First-principles data

La₂Si₃O₉ (space group C2/m, #12) | r²SCAN | ⟨V_Bader⟩(La) 17.4 Å^3 | ⟨V_Bader⟩(Si) 2.7 Å^3 | ⟨V_Bader⟩(O) 12.7 Å^3
CaHAt2 (space group P-1) | r2SCAN+rVV10 shifted to the HSE06 gap | refractive index in the long-wavelength limit 2.00 | clamped-ion dielectric permittivity ε(∞) 4.00 | index of refraction n for 589 nm light 2.07 | long-wavelength birefringence 0.041 | birefringence at a wavelength of 589 nm 0.048 | reciprocal dispersive power 20
Mg3Au12Ga (space group P4/mmm) | r²SCAN | optical reflectivity R at 450 nm 54 % | optical reflectivity R at 550 nm 61 % | optical reflectivity R at 633 nm 70 % | optical reflectivity R at 650 nm 71 %
RaBAsO₅ (space group P3₁21, #152) | HSE | computed energy band gap 5.7 eV
BaAuZn2Ga (space group I4mm) | r²SCAN | avg. Bader charge (Ba) 1.28 e | avg. Bader charge (Au) -1.03 e | avg. Bader charge (Zn) 0.05 e | avg. Bader charge (Ga) -0.35 e
V₅Ru₆Ga (space group Cmmm, #65) | r²SCAN | resistivity × MFP, worst axis 17.7 ×10⁻¹⁶ Ω m² | transport spin polarization Pt 29 %
Rb3LaTm2S6 (space group C2/m) | r2SCAN+rVV10 | me* along b 0.54 m0 | effective electron mass at 4° to the a* axis 0.57 m0 | electron effective mass along a direction 4° from [001] 0.68 m0
VMnP (space group Pnma, #62) | r²SCAN (remark: metallic, and in good metals electrons carry most of the heat) | ratio of bulk to shear moduli (K/G) 1.56 | longitudinal acoustic velocity 7.25 km s⁻¹ | vt 4.26 km s⁻¹ | mean acoustic wave velocity 4.72 km s⁻¹ | Debye temperature TD 615 K | minimum lattice contribution to the thermal conductivity 1.7 W/mK
CoNiPt (space group Imm2, #44) | r²SCAN | volume per atom 12 Å³/atom
Ba₃Cu (space group P4/mmm, #123) | r²SCAN | Ba 5p orbital occupancy per atom 6.0 | barycentre of the filled part of the Ba 5p band referenced to the Fermi energy -14.50 eV | Cu 3d orbital occupancy per atom 9.9 | barycentre of the filled part of the Cu 3d band referenced to the Fermi energy -2.61 eV
ZrNi₂Au (space group I-4m2, #119) | r²SCAN | avg. Bader charge (Zr) 1.68 e | avg. Bader charge (Ni) -0.32 e | avg. Bader charge (Au) -1.03 e
Hf₃Cu₂Zn₄ (space group C2/m, #12) | r²SCAN | avg. Bader charge (Hf) 1.42 e | avg. Bader charge (Cu) -0.85 e | avg. Bader charge (Zn) -0.64 e
CuMgMn₃O₈ (space group C2/m, #12) | r2SCAN+U | Cu magnetic moment -0.73 Bohr magnetons
C₂H₇FeO₈P (space group P2₁/c, #14) | r2SCAN+U+rVV10 | ratio of bulk to shear moduli (K/G) 1.93 | longitudinal acoustic velocity 5.59 km s⁻¹ | vt 3.09 km s⁻¹ | mean acoustic wave velocity 3.44 km s⁻¹ | Debye temperature TD 504 K | minimum lattice contribution to the thermal conductivity 1.6 W/mK
AcOF (space group R-3m, #166) | r2SCAN shifted to the HSE06 gap | optical absorption edge at 1 μm⁻¹ (direct transitions only) 6.08 eV | computed absorption onset energy minus bandgap 0.74 eV | optical absorption edge at 10 μm⁻¹ (direct transitions only) 6.87 eV | α_dir(589 nm) 0.00 per μm | ideal solar cell efficiency η (thickness L = 0.5 μm, direct absorption) 0.0 %
Mg₅Pd₄Zn₄ (space group I4/m, #87) | r²SCAN | stiffness matrix element C11 108 GPa | stiffness matrix element C12 73.0 GPa | stiffness matrix element C13 80.0 GPa | stiffness matrix element C33 92.0 GPa | stiffness matrix element C44 41.8 GPa | stiffness matrix element C66 28.8 GPa